Simulation summary

Formula & System & Method & Remark & Thermodynamic threshold energy at 0 K [eV] \\
\hline
the gas-phase ion-pair formation e⁻ + SiFClI2 → SiClI2⁺ + F⁻ + e⁻ & - & B2GP-PLYP-D3(BJ)//ωB97X-D3(BJ) & not checked against measurements & 10.20 \\
gas-phase dissociative ionization e⁻ + FeMe → Fe⁺ + CH3 + 2 e⁻ & - & CCSD(T)//ωB97X-D3(BJ) & not checked against measurements; spin-contaminated; a ground state's spin is unsure & 9.57 \\
gas-phase dissociative ionization e⁻ + AlMe2(NCO) → AlMe2⁺ + NCO + 2 e⁻ & - & CCSD(T)//ωB97X-D3(BJ) & not checked against measurements & 11.67 \\
gas-phase dissociative ionization e⁻ + GeH2(NMe3) → GeH2 + NMe3⁺ + 2 e⁻ & - & PBE0-D3(BJ)//ωB97X-D3(BJ) & not checked against measurements & 8.77 \\
gas-phase dissociative ionization e⁻ + nPrCHO → CH2CH2CHO + CH3⁺ + 2 e⁻ & parent molecule: butanal & CCSD(T)//ωB97X-D3(BJ) & - & 13.57 \\
dissociative electron attachment to gas-phase WCl5(C2H4) yielding WCl4(C2H4)⁻ + Cl & - & PBE0-D3(BJ)//ωB97X-D3(BJ) & not checked against measurements & -0.67 \\
dissociative electron attachment to gas-phase In(SiH3)3 producing In(SiH3)2⁻ and SiH3 & - & ωB97M-V//ωB97X-D3(BJ) & not checked against measurements & 0.65 \\
gas-phase reaction e + GeH2(GeH3) → GeH3⁺ + GeH2 + 2e & - & B2GP-PLYP-D3(BJ)//ωB97X-D3(BJ) & not checked against measurements & 9.90 \\
gas-phase ion-pair formation e⁻ + AcOnBu → nBu⁺ (rearranged) + OAc⁻ + e⁻ & parent molecule: butyl acetate & r2SCAN-D4//ωB97X-D3(BJ) & not checked against measurements & 7.50 \\
gas-phase ion-pair formation e⁻ + HMe-amd → CH3NCCH3⁺ + NHMe⁻ + e⁻ & parent molecule: N,N'-dimethylacetamidine & PBE0-D3(BJ)//ωB97X-D3(BJ) & not checked against measurements & 9.22 \\
gas-phase reaction e + VO(OH)3 → OH⁺ + VO(OH)2 + 2e & - & PBE0-D3(BJ)//ωB97X-D3(BJ) & not checked against measurements & 16.86 \\
electron-impact cracking of BaH2 gas to BaH⁺ + H + 2e⁻ & - & PBE0-D3(BJ)//ωB97X-D3(BJ) & not checked against measurements & 7.12 \\
gas-phase dissociative electron attachment e⁻ + Hf(NEtMe) → Hf + NEtMe⁻ & - & CCSD(T)//ωB97X-D3(BJ) & not checked against measurements; an atom's spin-orbit lowering may be too small & 3.36 \\
gas-phase ion-pair formation e⁻ + InMe(NMe2) → InMe⁺ + NMe2⁻ + e⁻ & - & CCSD(T)//ωB97X-D3(BJ) & not checked against measurements & 7.99 \\
gas-phase dissociative electron attachment e⁻ + Si(vinyl)Cl2 → Si(vinyl)Cl + Cl⁻ & - & ωB97M-V//ωB97X-D3(BJ) & not checked against measurements & -0.47 \\
gas-phase dissociative ionization e⁻ + HfMeCl3 → HfMeCl2 + Cl⁺ + 2 e⁻ & - & ωB97M-V//ωB97X-D3(BJ) & not checked against measurements & 18.41 \\
gas-phase dissociative electron attachment e⁻ + SiMe2(NMe2)2 → SiMe(NMe2)2 + CH3⁻ & - & r2SCAN-D4//ωB97X-D3(BJ) & not checked against measurements & 3.70 \\
GeCl2(NiPr2) + Cl⁺ + 2e⁻ channel in the electron ionization of gas-phase GeCl3(NiPr2) & - & PBE0-D3(BJ)//ωB97X-D3(BJ) & not checked against measurements & 16.68 \\
gas-phase dissociative ionization e⁻ + AlHMeCl → AlHMe⁺ + Cl + 2 e⁻ & - & CCSD(T)//ωB97X-D3(BJ) & not checked against measurements & 11.81 \\
the gas-phase dissociative electron attachment e⁻ + HfCl3(OSiMe3) → HfCl2(OSiMe3)⁻ + Cl & - & ωB97M-V//ωB97X-D3(BJ) & not checked against measurements & 4.26 \\
the gas-phase dissociative electron attachment e⁻ + CHF2CF2CHF2 → CHF2CF2CHF + F⁻ & parent molecule: 1,1,2,2,3,3-hexafluoropropane & r2SCAN-D4//ωB97X-D3(BJ) & not checked against measurements & 1.55 \\
gas-phase dissociative electron attachment e⁻ + MoMe(CO)2 → MoMe(CO)⁻ + CO & - & r2SCAN-D4//ωB97X-D3(BJ) & not checked against measurements; a ground state's spin is unsure & 1.09 \\
the gas-phase ion-pair formation e⁻ + Bi(OH) → Bi⁺ + OH⁻ + e⁻ & - & B2GP-PLYP-D3(BJ)//ωB97X-D3(BJ) & not checked against measurements; an atom's spin-orbit lowering may be too small & 8.24 \\
gas-phase dissociative electron attachment e⁻ + GaCl3(PMe3) → GaCl2(PMe3)⁻ + Cl & - & PBE0-D3(BJ)//ωB97X-D3(BJ) & not checked against measurements & 2.39 \\